Simulation summary

According to DFT (r2SCAN), FeRhF$_{6}$ (space group Fm$\bar{3}$m) has a maximum local magnetic moment of 3.93 μ_B, a magnetisation μ$_{0M}$ of 0.00 T and an energy gain of the FM state over the most stable alternative spin configuration of -19 meV per magnetic atom.
At the DFT-PBE level, ThAs$_{2}$O$_{7}$ (space group C2/c) shows a density of 3.94 g/cm³, a formation energy ΔE$_{cp}$ relative to the most competing phases of -45 meV/atom and an atomisation energy per atom of 5.43 eV atom⁻¹. In experiments on ThAs2O7 (α, cubic, Pa-3), the density is 4.47 g/cm³ (X-ray density, X-ray diffraction).
At the DFT (r2SCAN) level, CdMn$_{3}$S$_{4}$ (space group P$\bar{4}$3m) shows a formation energy per atom of -1.0 eV atom⁻¹.
At the DFT (r2SCAN) level, CeB2C2 (space group P4/mbm) shows a density of 5.61 g/cm³, a formation energy ΔE$_{cp}$ relative to the most competing phases of -38 meV/atom, an atomisation energy per atom of 6.83 eV atom⁻¹ and a Fermi-level density of states of 0.38 per eV per atom.